Simulation summary

- trigonal Rb3HCl2 [P-3m1]: DFT-PBEsol conduction-band effective mass 0.46 m0
- Ba2YTaO6 [C2/m]: mTASK (remark: doubtful) conduction-band effective mass 0.70 m0
- monoclinic GeHfO4 [P21/c]: WC conduction-band effective mass 0.41 m0
- TlNa2CuO2 [I4mm]: TASK conduction-band effective mass 0.44 m0
- triclinic BaAu2SiS3Se [P1]: r2SCAN+D3(BJ)-ATM conduction-band effective mass 0.32 m0
- rhombohedral RbIF6 [R-3]: DFT-PBEsol conduction-band effective mass 2.75 m0
- MgAg2SnS4 [I-4]: r2SCAN+D3(BJ) conduction-band effective mass 0.20 m0
- ScAgSSe [R-3m]: hybrid DFT (HSE06) (remark: doubtful) conduction-band effective mass 0.82 m0
- Pb3Sn2Se2Te3 [R3m]: DFT (r2SCAN) conduction-band effective mass 0.14 m0
- Cd3Zn3S4Se2 [P3m1]: WC conduction-band effective mass 0.11 m0
- KGaS2 [I4/mcm]: MS-PBEl (remark: doubtful) conduction-band effective mass 0.46 m0
- monoclinic Mg2Zn2HfSnO8 [C2/m]: DFT (r2SCAN) conduction-band effective mass 0.32 m0
- monoclinic K2Pb2Se3 [C2/m]: DFT-PBEsol conduction-band effective mass 0.72 m0
- triclinic TlTeH [P-1]: TASK (remark: doubtful: the gap is so narrow that the bands may be inverted) conduction-band effective mass 0.30 m0
- monoclinic InAl4GaN6 [Cm]: optB88-vdW conduction-band effective mass 0.28 m0
- AgPbAlTe3 [Cm]: r2SCAN+rVV10 conduction-band effective mass 0.40 m0
- tetragonal Ra4SrO5 [I4/m]: DFT (r2SCAN) (remark: doubtful) conduction-band effective mass 0.52 m0
- rhombohedral Y2SeH4 [R-3m]: r2SCAN+D3(BJ) conduction-band effective mass 0.54 m0
- orthorhombic K2AgI2Br [Immm]: DFT (r2SCAN) conduction-band effective mass 0.34 m0
- MgCd3S2Se2 [R3m]: DFT (r2SCAN) conduction-band effective mass 0.23 m0
- Ba2SeS5 [C2]: DFT (r2SCAN) conduction-band effective mass 0.80 m0
- rhombohedral TlPbBr3 [R3c]: DFT-PBEsol conduction-band effective mass 0.79 m0
- tetragonal ordered PbS0.4Se0.6 [I4/mmm]: DFT-PBEsol (remark: doubtful: the gap is so narrow that the bands may be inverted) conduction-band effective mass 0.11 m0
- tetragonal LiO4Cl [I-42m]: DFT (LDA) conduction-band effective mass 0.74 m0